Calculated properties

formula & space group & theory & Debye temperature from elastic constants [K] \\
\hline
Co3Ni2PdPt6 & P-1 & EAM (force field) & 283.5 \\